DFT results

| crystal | case | theory | remark | log10 of the forward rate constant in s⁻¹ (200 °C) | log10 of the forward rate constant in s⁻¹ (300 °C) | log10 of the forward rate constant in s⁻¹ (400 °C) | log10 of the backward rate constant in s⁻¹ (300 °C, per site at unit coverages) |
|---|---|---|---|---|---|---|---|
| dissociation of adsorbed BN(CH3)2 into adsorbed N(CH3)2 and B on Mo(110) | - | harmonic transition-state theory on r2SCAN+rVV10//rev-vdW-DF2 | the same calculation in rev-vdW-DF2 missed its lab check on barriers | -1.9 | 0.7 | 2.5 | 3.9 |
| reaction acac* → CH3C(CH)O* + CH3CO* on Ru(10-15) | acac: acetylacetonate | harmonic transition-state theory on RPBE//rev-vdW-DF2 | - | 6.9 | 8.1 | 8.9 | 10.1 |